First-principles data

Sn-doped BaTiO<sub>3</sub> perovskite (7 Sn replacing Ti per 8 f.u.), one quasi-random cell, stress-free, space group Pm-3m by DFT-LDA (remark: not checked against measurements) → calculated band gap 1.91 eV
VCl<sub>5</sub> (space group No. 2) by r2SCAN+rVV10//rev-vdW-DF2 (remark: has imaginary modes; on a k-mesh that can miss the band edges) → calculated band gap 1.15 eV
antipolar Pbca polymorph of HfO<sub>2</sub> co-substituted with lanthanum (6.25% of metal sites) and scandium (6.25% of metal sites) and compensated by oxygen vacancies (3.12% of oxygen sites), 0 GPa, Hf<sub>28</sub>La<sub>2</sub>Sc<sub>2</sub>O<sub>62</sub> quasirandom supercell, single configuration by HSE06 on r2SCAN+rVV10 geometries (remark: not checked against measurements) → calculated band gap (counting any defect levels) 5.14 eV
(Zn, Si)-codoped w-AlN with Zn on 16.7% and Si on 16.7% of cation sites, (0001) film, in-plane biaxial strain -3%, a single quasi-random Al<sub>32</sub>Zn<sub>8</sub>Si<sub>8</sub>N<sub>48</sub> configuration by r2SCAN+rVV10 (remark: the same calculation in HSE06 missed its lab check) → calculated band gap (counting any defect levels) 3.14 eV
polar orthorhombic (Pca21) Hf0.75Zr0.25O2 with uncompensated vacancies on 4.69% of the O sites, stress-free, one quasi-random Hf24Zr8O61 cell, uniform polarization reversal through the tetragonal structure by HSE06 on r2SCAN+rVV10 geometries → calculated band gap (at the transition state) 1.68 eV
Sc-doped layered hexagonal GaN (33.3% of cation sites, layers held flat), lattice-matched in plane to wurtzite (0001), biaxially strained by -3%, one SQS supercell (Ga<sub>32</sub>Sc<sub>16</sub>N<sub>48</sub>) by DFT (PBEsol) (remark: the same calculation in HSE06 missed its lab check) → calculated band gap (counting any defect levels) 1.61 eV
180-degree domain wall lying in (010) in ferroelectric Pca21 HfO<sub>2</sub>, with the tetragonal pattern reversed and the polar layers in register, which is locally Pbca, strained across the polar axis by 0% along a and -3% along b by r2SCAN+rVV10 (remark: not checked against measurements) → calculated band gap (of a single domain, on the supercell's k-mesh) 4.93 eV, calculated band gap (with the walls, on the supercell's k-mesh) 4.89 eV, valence band edge relative to the single-domain value -0.01 eV, conduction band minimum relative to that of a single domain -0.05 eV
germanium-doped, cation-deficient AlN, hexagonal BN-like polymorph with planarity enforced, 18.8% dopant and 6.25% compensating vacancies on cation sites, 0 GPa, Al<sub>36</sub>Ge<sub>9</sub>N<sub>48</sub> quasirandom supercell, single configuration by r2SCAN+rVV10 (remark: the same calculation in HSE06 missed its lab check) → calculated band gap (counting any defect levels) 2.73 eV
polar orthorhombic (Pca21) HfO2 with Ce on 12.5% of the cation sites, stress-free, one quasi-random Hf28Ce4O64 cell by HSE06 hybrid DFT (remark: not checked against measurements) → calculated band gap (counting any defect levels) 4.00 eV
undoped tetragonal HfO<sub>2</sub> (P42/nmc) with charge-uncompensated vacancies on 3.12% of O sites, Hf<sub>32</sub>O<sub>62</sub> periodic cell, no epitaxial constraint, relaxed lattice by r2SCAN meta-GGA (remark: not checked against measurements) → calculated band gap (counting any defect levels) 1.59 eV
yttrium-doped wurtzite Ga<sub>0.75</sub>Sc<sub>0.25</sub>N (12.5% of cation sites), 0 GPa, Ga<sub>30</sub>Sc<sub>12</sub>Y<sub>6</sub>N<sub>48</sub> quasirandom supercell, single configuration by HSE06 on r2SCAN+rVV10 geometries (remark: this method missed its lab check) → calculated band gap (counting any defect levels) 3.41 eV
rock-salt phase of MgO, coherently strained (111) film, biaxial ε<sub>∥</sub> = +1%, R-3m symmetry by G0W0@PBEsol on r2SCAN+rVV10 geometries (remark: not checked against measurements) → calculated band gap 7.53 eV